{"compound": "ilmenite-type MnNiO3", "space_group": "R-3", "method": "PBE", "lattice parameter along the a axis [Å]": 4.909, "unit-cell parameter c [Å]": 13.59, "ρ_calc [g/cm^3]": 5.681, "average nearest-neighbor distance ⟨dNN⟩ [Å]": 1.901, "experiment": "a = 4.905, c = 13.582 Å (ilmenite)"}
{"compound": "AlN4Sc3", "space_group": "R-3m", "method": "r2SCAN", "Debye characteristic temperature from elastic data [K]": 913.8}
{"compound": "Nb2ReV", "space_group": "P2/m", "method": "PBEsol", "density of states within about 0.2 eV of the Fermi energy [states/eV per atom]": 0.748, "average vF [10⁵ m/s]": 5.109, "Voigt–Reuss–Hill shear modulus [GPa]": 84.63, "E_VRH [GPa]": 226.6, "polycrystalline Poisson's ratio ν (Hill average)": 0.339, "longitudinal wave velocity of the polycrystalline aggregate [km s⁻¹]": 5.539}
{"compound": "tetragonal GeS2", "space_group": "I-42d", "method": "PBE", "lowest zone-center optical phonon frequency (negative if imaginary) [cm⁻¹]": 87.36}
{"compound": "Mg2PCl", "space_group": "R3m", "method": "RPBE", "remark": "doubtful: it includes the strain energy of another functional's geometry", "E_f [eV per atom]": -0.83}
{"compound": "Al2GaInO6", "space_group": "Cm", "system": "+4.5% equibiaxial strain in (010)", "method": "PBEsol", "conduction-band effective mass [mₑ]": 0.28}
{"compound": "AsMg2O12Sb3", "space_group": "Cmm2", "method": "PBEsol", "lowest zone-center optical phonon frequency (negative if imaginary) [cm⁻¹]": 107.6}
{"compound": "BaSi", "space_group": "Cmcm", "method": "r2SCAN", "lowest zone-center optical phonon frequency (negative if imaginary) [cm⁻¹]": 76.13}